First-principles data

According to DFT-PBEsol, CdZnO2 [P3m1] (at 20 GPa) has a volume of 12.1 Å^3/atom.